Simulation summary

r2SCAN run on Cu₃Ga₂(SeO₃)₆ [P2₁/c] finished: E_form = -1.0 eV per atom
HSEsol run on Mg₇HgCd₈Te₈Se₈ [P1] finished: E_form = -0.9 eV per atom
HSE06 run on Ca₆MoO₈ [Fm3̄m] finished: calculated lowest direct bandgap = 1.87 eV, calculated electronic band gap Eg with SOC included = 1.79 eV
r²SCAN+rVV10 run on MgMnTe₂ [P3̄m1] finished: calculated band gap = 0.9 eV
r²SCAN+rVV10 run on PdSe₂ [Pa3̄] finished: E_form = -0.3 eV per atom
r2SCAN run on Co₁₂Ni₁₇ [I4̄3m] finished: K0 = 213 GPa
r2SCAN run on BaSc₂S₄ [Pnma] finished: E_form = -2.3 eV per atom
r²SCAN+U, at the ground state's structure run on pseudowollastonite-type SrGeO₃ finished: predicted Ce³⁺ 5d level position below the host CBM = -0.37 eV
r²SCAN+rVV10 run on Pr4RuHg [F-43m] finished: average volume per atom = 28 A^3/atom
r2SCAN run on SbO(PO₄) [C2/c] finished: self-trapped hole level depth = 2.31 eV, EST (hole) = 0.96 eV
HSE06 run on HfGeO4 [I41/a] finished: calculated band gap = 6.2 eV
RPBE run on Mn2VGe [Fm-3m], (110) surface (remark: on (110), nearest to Mn) finished: activation barrier Ea for dissociating gaseous CO on the surface, calculated with the RPBE functional = 0.06 eV
the study of adsorption in HSE06 (starting from r²SCAN's structures) run on (011̄1)-oriented VMoC surface [P3m1] finished: hybrid-DFT (HSE06) adsorption energy for *H = -1.22 eV, hybrid-DFT (HSE06) adsorption energy for *N = -1.84 eV, hydrogen adsorption energy minus nitrogen adsorption energy with the HSE06 hybrid functional = 0.62 eV
PBEsol run on Sc₈Te [I4/mmm] finished: E_form = -0.2 eV per atom
r²SCAN+U run on MgTi(PO4)2 [Pmc21] finished: rigidity modulus = 52 GPa, Young's modulus = 122 GPa
HSE06 run on PbZnIn₂O₆ [R3] finished: calculated lowest direct bandgap = 1.87 eV